DFT results

With rev-vdW-DF2, we obtain for a single rhodium adatom on bare TiN(111) ending in Ti a nearest Ti neighbor distance at the minimum-energy binding site of 2.44 angstrom, a zad − z_top(clean) at the lowest-energy site of 1.82 angstrom, a Bader charge in the most favourable adsorption site of -1.09 e and an adatom spin moment magnitude (Hirshfeld) at the preferred adsorption site of 0.04 Bohr magnetons.
Calculations on a single Ir adatom on 3% biaxially tensile-strained Ti(0001) with GGA-PBEsol yield a shortest distance to an Ti atom at the transition state of the lowest-barrier hop of 2.33 angstrom, a saddle-point height over the outermost atom of the clean surface, lowest-energy hopping path of 1.62 angstrom and an absolute Hirshfeld spin moment of the adatom at the saddle point of the easiest hop of 0.01 Bohr magnetons.